Calculated properties

aluminium nitride (AlN), Be-Ti pair (BeAl–TiAl), charge -1, spin 1/2, about Cs symmetry, nucleus: Al with 4 N at 1.87 to 1.92 Å, 3.26 Å from the atom with the most spin, mean of 2 alike
functional: HSE06
remark: the isotropic part lacks core polarization
²⁷Al isotropic hyperfine coupling constant: 10.8 MHz
²⁷Al dipolar hyperfine coupling b (A_∥ = a_iso + 2b): 0.96 MHz

theta-aluminium oxide, N-vacancy pair (NO–VAl), charge -3, spin 1/2, on the Al site with 4 O at a mean 1.77 Å and the O site with 3 Al at a mean 1.83 Å, about Cs symmetry, nucleus: Al with 4 O at 1.75 to 1.78 Å, 4.25 Å from the atom with the most spin
functional: DD-PBE0 on HSE06 geometries
remark: the isotropic part lacks core polarization
²⁷Al isotropic hyperfine coupling constant: 5.58 MHz
²⁷Al dipolar hyperfine coupling b (A_∥ = a_iso + 2b): 0.71 MHz